Computed values

## Be–Br pair (neutral atoms, isolated), pair energy minus the sum of the isolated-atom energies, lowest state found
scalar-relativistic Hartree-Fock results
remark: not checked against measurements
interaction energy (1.4 Å apart): 3.002 eV
interaction energy (1.5 Å apart): 0.389 eV
interaction energy (1.6 Å apart): -1.259 eV